Simulation summary

At the r²SCAN level, MnZnGe [P4/nmm] (remark: the magnetic order is undecided) shows a maximum local magnetic moment of 3.34 μB, a volume magnetization μ0M of 0.00 T, an absolute value of the spin polarization at EF of 0.00 % and a FM stabilisation energy against the most favourable competing order of -2 meV per magnetic atom.